Calculated properties

Calculations on an O atom (bonded to 2 In and 1 Zn; 2.90 Å from the defect) at an O vacancy holding two H (charge 0; as two H on metals; the missing O was bonded to 3 In and 1 Ga; nearest metals Ga at 1.9 Å, In at 2.3 Å, In at 2.6 Å, In at 2.6 Å and Ga at 3.3 Å) in non-crystalline In–Ga–Zn oxide with [In]:[Ga]:[Zn] = 2:1:2 with HSE06 on r2SCAN geometries (remark: such values missed their lab check; a learned potential made the glass) yield a quadrupole coupling C_Q of ¹⁷O of 4.31 MHz.
With r2SCAN-D4/SMD//B3LYP-D4, we obtain for aqueous Si-N scission with HF2⁻ as the etching species (Si(CH3)3-NHSiH3 cluster for SiCN) (associative pathway, 3 additional explicit waters, etchant concentration 1 mol/L) (remark: this method missed its lab check; ωB97M-V's Si-N barriers are far below those from measured etch rates) a Gibbs energy barrier at 25 °C (largest rise from the reactants or any minimum reached first) of 76.4 kJ/mol and a log10 of the Eyring rate per bond in s⁻¹ (25 °C, 1 mol/L of etchant) of -0.6.
With harmonic transition-state theory on RPBE//rev-vdW-DF2, we obtain for the reaction AlCl3I* → AlCl3* + I* on Al-terminated Al3Ta(110) a log10 of the forward rate constant in s⁻¹ (200 °C) of 5.3, a log10 of the forward rate constant in s⁻¹ (300 °C) of 6.6, a log10 of the forward rate constant in s⁻¹ (400 °C) of 7.4 and a log10 of the backward rate constant in s⁻¹ (300 °C, per site at unit coverages) of -0.6.
Calculations on gallium incorporated on the magnesium sublattice in tetragonal magnesium fluoride with DD-RSH-CAM (remark: this method missed its lab check) yield a highest stable charge of 1 e and a lowest stable charge of -1 e.